| Crystal | Method | Remark | Thermochemical threshold energy at 0 K [eV] |
|---|---|---|---|
| gas-phase dissociative ionization e⁻ + YCl3(NMe3) → YCl2(NMe3) + Cl⁺ + 2 e⁻ | ωB97M-V//ωB97X-D3(BJ) | not checked against measurements | 18.81 |
| gas-phase ion-pair formation e⁻ + NbCl4(NEtMe) → NbCl4⁻ + NEtMe⁺ (rearranged) + e⁻ | PBE0-D3(BJ)//ωB97X-D3(BJ) | not checked against measurements | 5.15 |
| gas-phase ion-pair formation e⁻ + MnCp(CO)2(OH2) → MnCp(CO)2⁻ + H2O⁺ + e⁻ | r2SCAN-D4//ωB97X-D3(BJ) | not checked against measurements; the double hybrid and the other functionals disagree | 11.46 |
| the gas-phase ion-pair formation e⁻ + Se(OiPr)2 → Se(OiPr)⁻ + OiPr⁺ (rearranged) + e⁻ | CCSD(T)//ωB97X-D3(BJ) | not checked against measurements | 6.41 |